## orthorhombic Ga5NiSc6 [Cmmm]
BEEF-vdW results
density of states within about 0.4 eV of the Fermi energy: 0.691 states/eV per atom

## A15 IrNb3
MS-B86bl results
density of states within about 0.4 eV of the Fermi energy: 0.734 states/eV per atom

## tetragonal Ti5Te4 [I4/m], Na_{Ti} defect (12-fold site), 1 of 15 replaced
GGA-PBEsol results
density of states within about 0.4 eV of the Fermi energy: 0.825 states/eV per atom

## rhombohedral WVNb2C3 [R3m], Nb_{W}^× defect, calculated in a cell of 28 atoms
rMS-RPBEl results
density of states within about 0.4 eV of the Fermi energy: 0.379 states/eV per atom

## monoclinic Ni7Mn2Y3 [C2/m], Co_{Mn} defect, 1 of 6 replaced
HSEsol results
density of states within about 0.4 eV of the Fermi energy: 0.396 states/eV per atom
DOS spin polarization near E_F: -21.63 %
net spin magnetisation per cell: 24.23 Bohr magnetons
max. atomic spin moment m_s: 3.817 Bohr magnetons

## Y2Mn3FeGe4 [C222]
GGA-PBEsol results
density of states within about 0.4 eV of the Fermi energy: 0.618 states/eV per atom
DOS spin polarization near E_F: -17.43 %
max. atomic spin moment m_s: 2.100 Bohr magnetons
mixing enthalpy with respect to I4/mmm YMn2Ge2 and I4/mmm YFe2Ge2: -4.014 meV atom⁻¹

## trigonal FeZr6Si2 [P31m]
r²SCAN results
density of states within about 0.4 eV of the Fermi energy: 1.002 states/eV per atom

## monoclinic Y3Ca2S6 [C2/m], Cl_{S} defect (site 2 of 2), 1 of 18 replaced
OFR2 results
density of states within about 0.4 eV of the Fermi energy: 0.304 states/eV per atom

## rhombohedral TaBSe [R-3m], V_{Ta}^× defect, calculated in a cell of 24 atoms
optB86b-vdW results
density of states within about 0.4 eV of the Fermi energy: 0.316 states/eV per atom

## trigonal NiPt3Co2 [P-3m1]
r2SCAN+rVV10 results
density of states within about 0.4 eV of the Fermi energy: 0.898 states/eV per atom
DOS spin polarization near E_F: -57.57 %
max. atomic spin moment m_s: 2.123 Bohr magnetons

## tetragonal AlPd5Ta [P4/mmm], V_{Pd}^× defect (12-fold site), calculated in a cell of 28 atoms
r²SCAN results
density of states within about 0.4 eV of the Fermi energy: 0.386 states/eV per atom

## hexagonal In3Ti3Sc [P6_3/m]
r²SCAN results
density of states within about 0.4 eV of the Fermi energy: 0.931 states/eV per atom